Compound; Symmetry; System; Theory; Result; expt.
BS (boron monosulfide); P6₃/mmc; -; optB86b-vdW; "mass density 2.60 g/cc; ΔE vs. competing phases 9 meV atom⁻¹"; -
Cd₄GeS₆ (cadmium thiogermanate); Cc; -; r²SCAN+rVV10; "mass density 4.64 g/cc; ΔE vs. competing phases -11 meV atom⁻¹; cohesion energy 3.23 eV per atom"; density 4.57 g/cm³ (monoclinic)
CeRhZn2; Cmcm; -; r2SCAN; "mass density 8.39 g/cc; ΔE vs. competing phases 7 meV atom⁻¹; cohesion energy 3.71 eV per atom; electronic density of states at the Fermi level N(EF) 0.69 per eV per atom"; -
α-sodium metaaluminate; -; non-spin-polarized; r²SCAN+rVV10; "mass density 3.65 g/cc; cohesion energy 5.48 eV per atom"; NaAlO2 (α-NaFeO2 type, R-3m): density 3.61 g/cm³ (high-pressure form, synthesised at 110 kbar and 900 C)
TcFe₁₄Co; Cmmm; -; r2SCAN; "mass density 8.24 g/cc; ΔE vs. competing phases 44 meV atom⁻¹; cohesion energy 4.76 eV per atom; electronic density of states at the Fermi level N(EF) 0.78 per eV per atom"; -
Ag₂HgGeSe₄; I4̄2m; -; r²SCAN+rVV10; "mass density 6.40 g/cc; ΔE vs. competing phases 23 meV atom⁻¹; cohesion energy 2.96 eV per atom; electronic density of states at the Fermi level N(EF) 0.00 per eV per atom"; -
Pt₂GaSi₂; P6₃/mmc; -; r2SCAN; "mass density 10.53 g/cc; ΔE vs. competing phases -14 meV atom⁻¹; cohesion energy 5.35 eV per atom; electronic density of states at the Fermi level N(EF) 0.27 per eV per atom"; -
MgZrAl2; P4/mmm; -; r2SCAN; "mass density 3.84 g/cc; ΔE vs. competing phases 53 meV atom⁻¹; cohesion energy 4.05 eV per atom; electronic density of states at the Fermi level N(EF) 0.27 per eV per atom"; -
Li₂₄CrNb₇O₂₈; P1; -; r2SCAN; "mass density 3.75 g/cc; ΔE vs. competing phases 67 meV atom⁻¹; cohesion energy 5.19 eV per atom"; -
CsCl-type LuCd; -; -; r2SCAN; "mass density 9.82 g/cc; ΔE vs. competing phases -105 meV atom⁻¹; cohesion energy 3.02 eV per atom; electronic density of states at the Fermi level N(EF) 0.60 per eV per atom"; -
Cu6Ge; R-3; -; r2SCAN; "mass density 9.02 g/cc; ΔE vs. competing phases 9 meV atom⁻¹; cohesion energy 3.88 eV per atom; electronic density of states at the Fermi level N(EF) 0.24 per eV per atom"; -
Bi3InS6; P21/m; -; r²SCAN+rVV10; "mass density 6.17 g/cc; ΔE vs. competing phases 24 meV atom⁻¹; cohesion energy 3.39 eV per atom"; -
6H-perovskite Ba₃ScIr₂O₉; -; -; r2SCAN; "mass density 7.93 g/cc; ΔE vs. competing phases -2 meV atom⁻¹; cohesion energy 5.71 eV per atom; electronic density of states at the Fermi level N(EF) 0.33 per eV per atom"; -
MgNi5As2; Immm; -; r2SCAN; "mass density 7.37 g/cc; ΔE vs. competing phases 41 meV atom⁻¹; cohesion energy 4.09 eV per atom; electronic density of states at the Fermi level N(EF) 0.59 per eV per atom"; -
AgScSe2; P3m1; -; r²SCAN+rVV10; "mass density 5.50 g/cc; ΔE vs. competing phases 38 meV atom⁻¹; cohesion energy 4.44 eV per atom"; AgScSe2 (orthorhombic, AgErSe2 type, P212121): density 5.33 g/cm³ (X-ray density)
TbTe₃ (terbium tritelluride); Cmcm; -; rev-vdW-DF2; "mass density 7.52 g/cc; ΔE vs. competing phases -19 meV atom⁻¹; electronic density of states at the Fermi level N(EF) 0.24 per eV per atom"; -
CdSb₄Se₇; P3̄m1; -; r²SCAN+D4; "mass density 5.98 g/cc; ΔE vs. competing phases 24 meV atom⁻¹"; -
Mg₂CdZnO₄; I4̄2m; -; r2SCAN; "mass density 4.71 g/cc; ΔE vs. competing phases 99 meV atom⁻¹; cohesion energy 4.28 eV per atom"; -
Fe₂P₂O₇ (iron(II) pyrophosphate); P2₁/c; -; r²SCAN+U; "mass density 3.89 g/cc; ΔE vs. competing phases -19 meV atom⁻¹"; -
PuTa2Ru3; P-3m1; -; r2SCAN; "mass density 14.28 g/cc; ΔE vs. competing phases 158 meV atom⁻¹; cohesion energy 6.58 eV per atom; electronic density of states at the Fermi level N(EF) 0.89 per eV per atom"; -
Sc₃Se; P6̄m2; -; r2SCAN; "mass density 3.78 g/cc; ΔE vs. competing phases 83 meV atom⁻¹; cohesion energy 4.49 eV per atom; electronic density of states at the Fermi level N(EF) 0.69 per eV per atom"; -
NbMo; Cmmm; -; r2SCAN; "mass density 9.41 g/cc; ΔE vs. competing phases 49 meV atom⁻¹; cohesion energy 6.11 eV per atom; electronic density of states at the Fermi level N(EF) 0.59 per eV per atom"; -
Sr₂(O₂)F₂; C2/m; -; r2SCAN; "mass density 4.12 g/cc; ΔE vs. competing phases 73 meV atom⁻¹; cohesion energy 4.93 eV per atom"; -
PrAl₂Si₂; P3̄m1; -; r2SCAN; "mass density 3.91 g/cc; ΔE vs. competing phases 7 meV atom⁻¹; electronic density of states at the Fermi level N(EF) 0.34 per eV per atom"; -
AgSn₄; Ccce; -; r2SCAN; "mass density 7.54 g/cc; ΔE vs. competing phases 150 meV atom⁻¹; cohesion energy 3.03 eV per atom; electronic density of states at the Fermi level N(EF) 0.45 per eV per atom"; -
FeAs₂O₆; P3̄1m; -; r²SCAN+U; "mass density 5.47 g/cc; ΔE vs. competing phases -22 meV atom⁻¹"; -
Sr3TeO6; P21/c; -; r2SCAN; "mass density 5.42 g/cc; ΔE vs. competing phases 6 meV atom⁻¹; cohesion energy 5.02 eV per atom"; -
Zr2InN; P63/mmc; -; r2SCAN; "mass density 7.40 g/cc; cohesion energy 5.87 eV per atom; electronic density of states at the Fermi level N(EF) 0.404 per eV per atom"; density 7.53 g/cm³ (hexagonal, X-ray density)
InAlBiAs; I2₁2₁2₁; -; r2SCAN; "mass density 5.89 g/cc; ΔE vs. competing phases 135 meV atom⁻¹; cohesion energy 3.01 eV per atom; electronic density of states at the Fermi level N(EF) 0.00 per eV per atom"; -
Ag₂HfTeO₆; R3; -; r2SCAN; "mass density 7.37 g/cc; ΔE vs. competing phases 42 meV atom⁻¹; cohesion energy 4.72 eV per atom"; -
Ho2MgGe2; P4/mbm; -; r2SCAN; "mass density 7.59 g/cc; ΔE vs. competing phases -27 meV atom⁻¹; electronic density of states at the Fermi level N(EF) 0.25 per eV per atom"; -
Cu₂Cd Laves phase; P6₃/mmc; -; r2SCAN; "mass density 9.28 g/cc; ΔE vs. competing phases 10 meV atom⁻¹; cohesion energy 2.95 eV per atom; electronic density of states at the Fermi level N(EF) 0.33 per eV per atom"; -